Computed values

Compound  Case  Method  Remark  Atoms-in-molecules (AIM) charge on the Ti undergoing attack [e]  AIM charge on the departing oxygen atom [e]
non-crystalline SrTiO3  reaction Ti-O + HCl → Ti-Cl + H-O of one molecule with one Ti-O bond, at one 1.8 Å bond picked as typical, with the attacked Ti bonded to 4 O, and the leaving O to 1 Ti and 3 Sr at angles of 109°, 114° and 124° to the bond, before the molecule comes  r2SCAN+rVV10  a learned potential made the glass  2.15  -1.32